Simulation summary

r2SCAN meta-GGA gives barium nickel nitride (BaNiN$_{3}$) (space group #12) a vibrational free energy F$_{vib}$ at T = 50 K of 72 meV atom⁻¹, a vibrational free energy F$_{vib}$ at T = 100 K of 68 meV atom⁻¹, a vibrational free energy F$_{vib}$ at T = 200 K of 53 meV atom⁻¹, a vibrational free energy F$_{vib}$ at T = 298 K of 30 meV atom⁻¹, a vibrational free energy F$_{vib}$ at T = 600 K of -78 meV atom⁻¹ and a vibrational free energy F$_{vib}$ at T = 1000 K of -274 meV atom⁻¹.